Computed values

With r2SCAN+U, we obtain for Cr₂₀O₂₉S (space group C2) a bulk modulus of 223 GPa.
Calculations on MoO(SO4) (space group P21/m) with r2SCAN+U yield a bulk modulus of 67 GPa.
With DFT-r2SCAN, we obtain for BRh₃Sc (space group Pm3̄m) a bulk modulus of 214 GPa.
Calculations on Au₂Li₂SbSn (space group P4̄m2) with DFT-PBEsol yield a bulk modulus of 67 GPa.
Calculations on NbO₁₀V₃ (space group P4/n) with r2SCAN+U yield a bulk modulus of 35 GPa.
With r2SCAN+rVV10, we obtain for Cs2MnAl(CN)6 (space group Fm-3m) a bulk modulus of 87 GPa.
Calculations on K₂O₉U₃ (space group P3̄m1) with DFT-r2SCAN yield a bulk modulus of 151 GPa.
Calculations on AlBe₂LiS₄ (space group P2₁/c) with DFT-r2SCAN yield a bulk modulus of 70 GPa.
Calculations on Au2CdP8 (space group P21/c) with DFT-r2SCAN yield a bulk modulus of 74 GPa.
With r2SCAN+rVV10, we obtain for As₇Ba₁₁InSb₂ (space group Iba2) a bulk modulus of 31 GPa.
Calculations on Ag3Cu8AuO6 (space group C2/m) with r2SCAN+U yield a bulk modulus of 89 GPa.
Calculations on BeSe₄Zn₃ (space group I4̄2m) with DFT-r2SCAN yield a bulk modulus of 69 GPa.
Calculations on Ag₃Ge₄P₆Sn (space group I4̄2m) with DFT-r2SCAN yield a bulk modulus of 69 GPa.
With DFT-r2SCAN, we obtain for AgGaGe2P4 (space group I-42m) a bulk modulus of 82 GPa.
Calculations on CsIO3 (space group R3m) with r2SCAN+rVV10 yield a bulk modulus of 28 GPa.
With DFT-r2SCAN, we obtain for BeS₄Zn₃ (space group P4̄m2) a bulk modulus of 83 GPa.
With DFT-r2SCAN, we obtain for F₄NaTm (space group P3) a bulk modulus of 93 GPa.
With DFT-r2SCAN, we obtain for CsGaP2 (space group Cmme) a bulk modulus of 29 GPa.
Calculations on In₂Mg₂PdRh (space group P4̄m2) with DFT-r2SCAN yield a bulk modulus of 88 GPa.
Calculations on Ac₈O₂₄ScY₇ (space group P1̄) with DFT-r2SCAN yield a bulk modulus of 142 GPa.
Calculations on Al₂Hf (space group Fd3̄m) with DFT-r2SCAN yield a bulk modulus of 128 GPa.
Calculations on MnO₆Pb₂Te (space group R3) with r2SCAN+U yield a bulk modulus of 100 GPa.
Calculations on CsLaTe₂ (space group R3̄m) with r2SCAN+rVV10 yield a bulk modulus of 28 GPa.
Calculations on MgTi2N3 (space group Immm) with DFT-r2SCAN yield a bulk modulus of 250 GPa.
Calculations on Br₂MnPbS (space group Cmcm) with r2SCAN+U+rVV10 yield a bulk modulus of 36 GPa.
Calculations on BiNbO₄ (space group Pnna) with DFT-r2SCAN yield a bulk modulus of 88 GPa.
Calculations on Cu2MgGeTe4 (space group I-42m) with r2SCAN+rVV10 yield a bulk modulus of 53 GPa.
With DFT-r2SCAN, we obtain for GeVZr (space group I4/mmm) a bulk modulus of 133 GPa.
With DFT-r2SCAN, we obtain for Be₂O₈V₂Zn (space group P3̄) a bulk modulus of 129 GPa.
With r2SCAN+rVV10, we obtain for GaGe4As (space group P3m1) a bulk modulus of 73 GPa.
With r2SCAN+rVV10, we obtain for 15R-SZn a bulk modulus of 81 GPa. In experiments on SZn (β, F-43m), the bulk modulus is 76.6 GPa.
Calculations on AlNb₆Sn (space group Pm3̄) with DFT-PBEsol yield a bulk modulus of 172 GPa.